Formula  Space group  Case  Method  Remark  Result
amorphous indium zinc oxide with an atomic In:Zn ratio of 2:1  -  In atom (bonded to 6 O; to 5 O without the defect; 3.50 Å from the defect) at an O vacancy holding two H (charge +2; as one H on metal and a hydroxyl; the missing O was bonded to 4 In; nearest metals In at 1.9 Å, In at 2.0 Å, In at 2.4 Å, In at 2.6 Å and In at 3.3 Å)  HSE06 on r2SCAN geometries  such values missed their lab check, which had only other elements; a learned potential made the glass; includes a lasting rearrangement of the glass  C_Q(¹¹⁵In) -141 MHz
substrate-free Hf$_{0.5}$Zr$_{0.5}$O$_{2}$ film with a thickness of 6 cation layers, cut parallel to the (001) plane of the polar Pca21 crystal  -  polar axis c, Hf and Zr in alternate planes, 1×2 cell, with 2 × (OH⁻ added on the positive face and H⁺ added on the negative face), doped with 1 Y for Hf and 1 interstitial H per 53 Å² cell, dopants in the outermost cation layer at the polarization's negative face  r2SCAN+rVV10  not checked against measurements  E$_{sol}$ relative to bixbyite Y$_{2}$O$_{3}$ and H$_{2}$O (taken up) and monoclinic HfO$_{2}$ (given off) -1.775 eV per Y
W(CO)$_{6}$/AlN(10$\bar{1}$0), clean surface  -  coverage 1.08 per nm², reacted: split into WC6O5 (on Al and N) and O (on Al), 1 C-O bond opened  r2SCAN+rVV10  not checked against measurements; other products may be lower  reactive adsorption energy from the gas (negative if exothermic) -6.17 eV
amorphous indium gallium oxide with an atomic In:Ga ratio of 1:2  -  Ga atom (bonded to 5 O; 2.64 Å from the defect) at interstitial H (charge +1; as a hydroxyl; nearest metals Ga at 2.6 Å, Ga at 2.6 Å, Ga at 2.7 Å, Ga at 3.1 Å and In at 3.3 Å)  DFT-r2SCAN  such values missed their lab check; a learned potential made the glass; includes a lasting rearrangement of the glass  NQCC C_Q for Ga-71 -13.0 MHz; electric field gradient asymmetry parameter 0.48
cobalt at the coincidence-lattice interface between the (111) face of Ir and the (001) face of TiN  -  area per solute 1.02 nm², supercell with 16:11 surface cells, rotation angle 4.3°, in-plane strains in TiN of 3.6% and 0.3%  DFT-PBEsol  not checked against measurements; an idealized interface, with no sites tried inside the TiN  segregation energy at the preferred site with respect to the substitutional position in bulk Ir (negative = exothermic) -0.18 eV
a-SiO$_{2}$ with one OH per six Si and one extra Ge atom  -  charge state 0, averaged over the lowest-energy site in each cell  HSE06 on r2SCAN geometries  not checked against measurements; the glass is a bond-switching model  E$_{sol}$ vs. isolated Ge atom -2.38 eV
WC  P-6m2  Ta migration by the vacancy mechanism, on W's site, paired with a vacancy of W  optB86b-vdW on r2SCAN geometries  the same calculation in r2SCAN missed its lab check  activation energy for diffusion with a frozen-in vacancy concentration 3.71 eV
alpha-quartz SiO$_{2}$  -  S$_{O}$–Sn$_{Si}$ center, charge +3, spin 1/2, about C1 symmetry, nucleus: O with 2 Si at 1.59 to 1.63 Å, 3.91 Å from the atom with the most spin  PBEsol on HSE06 geometries  -  a$_{iso}$(¹⁷O) -1.91 MHz; uniaxial hyperfine constant b of the oxygen-17 nucleus (A∥ = a + 2b) -1.06 MHz; ¹⁷O quadrupolar coupling constant C$_{Q}$ -5.17 MHz; spin density integrated over the atom's Voronoi cell 0.006 electrons